With HISS, we obtain for CaSO [#44] an atomic volume of 18 Å3/atom. With MACE-MPA-0 (machine-learned potential), we obtain for TiAg2Al [P4/mmm] an atomic volume of 17 Å3/atom. Calculations on SrAl2As2 [#194] with PBEsol yield an atomic volume of 24 Å3/atom. With PET-OMat-S (machine-learned potential), we obtain for CuCoS2 [R-3m] an atomic volume of 16 Å3/atom. Calculations on NbW2Al [#71] with HISS (remark: doubtful: it relaxed to a cell whose proportions differ from the given one's by over 8%) yield an atomic volume of 16 Å3/atom. Calculations on ordered Hg0.25Zn0.75S0.75Se0.25 [#160] with PBEsol yield an atomic volume of 21 Å3/atom. With PET-MAD-S 1.6 (machine-learned potential), we obtain for NaLiN6 [P2/m] an atomic volume of 12 Å3/atom. With r2SCAN, we obtain for Ca4MoW2SeO16 [#3] an atomic volume of 13 Å3/atom. With PET-OMAD-S+D3(BJ) (machine-learned potential), we obtain for SiSe [#36] an atomic volume of 22 Å3/atom. With PET-OMat-S (machine-learned potential), we obtain for MnBiS2Br [#12] (remark: not the ground state) an atomic volume of 24 Å3/atom. Calculations on Ge5Sb3 [#221] with r2SCAN yield an atomic volume of 23 Å3/atom. Calculations on Mg5S3Te2 [Immm] with PBEsol yield an atomic volume of 21 Å3/atom. Calculations on Rb2GeClIBr2 [#71] with PBEsol+D3(BJ) yield an atomic volume of 35 Å3/atom. Calculations on ordered MgS0.8Se0.2 [#139] with PBEsol yield an atomic volume of 18 Å3/atom. Calculations on Hf2MnIr [#123] with PET-OMat-S (machine-learned potential) yield an atomic volume of 17 Å3/atom. With PBEsol, we obtain for YScAgHg3 [P1] an atomic volume of 22 Å3/atom.